Simulation summary

| Compound | Symmetry | Case | Theory | Result |
|---|---|---|---|---|
| high quartz (silicon dioxide) | - | -0.5% biaxial strain in the (0001) plane | GGA-PBEsol | out-of-plane strain normal to (0001) 0.597 % |
| Li2BiSbF12 | P-1 | - | GGA-PBEsol | formation energy -2.26 eV/atom |
| BaMoS4 | I41/a | -2% uniaxial strain along [001] | r²SCAN | ⟨ε⊥⟩ 0.693 % |
| tantalum(V) oxide | Pmm2 | +2% biaxial strain in the (001) plane, other dimensions held | RPBE | average electron effective mass 0.56 m0 |